crystal	symmetry	system	functional	remark	result
anatase TiO2 with 1 Y for Ti and 1 P for Ti in 16 formula units	-	lowest arrangement found, stress-free, space group Pm, the ideal anatase cell's axes a ≤ b	DFT-LDA	the same calculation in PBEsol on the r2SCAN+rVV10 structure missed its lab check	optical permittivity along a 6.57; optical permittivity along b 6.01; optical permittivity along c 5.59
clean amorphous Al2O3 surface	-	C atom (bonded to 3 H and Si; one of 3 alike) of intact adsorbed SiMe3Cl, areal coverage of 0.90 per square nanometer	r2SCAN on r2SCAN+rVV10 geometries	one small patch, and a learned potential made the glass; at best metastable, as a reacted form is lower	Bader charge of C (ground state) -0.77 e; Bader charge of C (with the core hole, counting its charge) -1.44 e; adsorbate's gain of Bader electrons with the core hole (which overstates the charge transfer) 0.06; range of the initial-state C 1s shifts over the like atoms (highest less lowest) 0.38 eV
beta-gallium sesquioxide	C2/m, no. 12	complex formed by N on the O site and Ge on the Ga site, most stable geometry for each charge state	r2SCAN meta-GGA	not checked against measurements	lowest principal value of the elastic dipole (positive if it expands the crystal) (charge 0) -0.1 eV; middle principal value of the elastic dipole (positive if it expands the crystal) (charge 0) 0.3 eV; highest principal value of the elastic dipole (positive if it expands the crystal) (charge 0) 2.6 eV
amorphous oxide of In and Zn in the atomic ratio 5:1	-	O atom (bonded to 4 In at 2.14 to 2.29 Å), pristine, quenched model 7	LAK on r2SCAN geometries	such values missed their lab check; a learned potential made the glass	quadrupole coupling C_Q of ¹⁷O -1.07 MHz
RhSi	Pnma	dissolved Au, rich limits set by the pure elements or spontaneous vacancies, ignoring other compounds	r2SCAN meta-GGA	not checked against measurements	equilibrium activation energy of diffusion as an interstitial, from its most stable site (Rh-rich) 3.09 eV; equilibrium activation energy of diffusion as an interstitial, from its most stable site (Si-rich) 4.68 eV
near-interface O vacancy in the nitrided SiO2/4H-SiC system on the polar (0001) and (000-1) faces	-	0.4 Å into the amorphous SiO2 from interface 1, the Si face, (0001), of 4H-SiC against nitrided SiO2, total charge 0, reaction: Si-Si + HF → Si-F + H-Si	r2SCAN meta-GGA	one path at one site in one model; may include a change elsewhere in the stack; not checked against measurements	forward barrier 0.99 eV; reverse barrier 2.45 eV; reaction energy (final less initial state) -1.46 eV
substrate-free HfO2 film 6 cation layers thick, cut parallel to the (111) plane of the monoclinic P21/c crystal	-	bare, doped with 2 N for O and 1 O vacancy per 49 Å² cell, dopants in the outermost cation layer	r2SCAN+rVV10	not checked against measurements	solution energy (taking up NH3 and giving off H2O) 2.762 eV per N; change on doping in the vacuum-level step (face near the dopants minus far face) -0.72 eV
cadmium(II) selenide	P63mc, no. 186	wurtzite, (10-10)[-12-10] shear, all other stress components relaxed	r2SCAN meta-GGA	-	shear modulus (at small strain) 14.3 GPa